1. HfAu₄Zn₂ in R3̄m: r2SCAN Hf 5d partial density of states at the Fermi level per eV per Hf atom 1.17, Au 5d partial density of states at the Fermi level per eV per Au atom 0.11, Zn 3d partial density of states at the Fermi level per eV per Zn atom 0.007
2. LiNpBr₆ in R3̄: HSE06 calculated band gap 1.90 eV
3. Fr₂LiGdBr₆ in Fm3̄m: r2SCAN+rVV10 average QTAIM atomic volume of Fr 42.5 Å³, average QTAIM atomic volume of Li 3.9 Å³, average QTAIM atomic volume of Gd 16.7 Å³, average QTAIM atomic volume of Br 38.8 Å³
4. C₁₂H₂₄Si₃ in Fdd2: r2SCAN+rVV10 average QTAIM atomic volume of Si 4.4 Å³, average QTAIM atomic volume of C 16.6 Å³, average QTAIM atomic volume of H 7.4 Å³
5. ZrNbPt₄ in C2/m: r2SCAN interband ε2 averaged over 800–2500 nm 16
6. C15 PuCo₂ in Fd3̄m: r2SCAN main component Vzz of the EFG tensor at Pu 0.00 ×10²¹ V/m², main component Vzz of the EFG tensor at Co -3.96 ×10²¹ V/m², asymmetry parameter of the electric field gradient at Co 0.00, magnitude of CQ(Co) 40.2 MHz, highest pure quadrupole resonance frequency of cobalt 8.61 MHz
7. Pd₄CuAg₄ in I4/mmm: r2SCAN ΔHf -0.04 eV/atom
8. ZrNi5Zn7 in Imm2: r2SCAN L* 81, a* value 1, CIE 1976 b* coordinate 4, C* 4